First-principles data

With r2SCAN, we obtain for Y5Ge4 (space group Cmce) (calculated at 300 K) a median free path (heat carriers) of 14 nm, a median speed (heat carriers) of 2.6 km/s and a median lifetime (heat carriers) of 6.0 ps.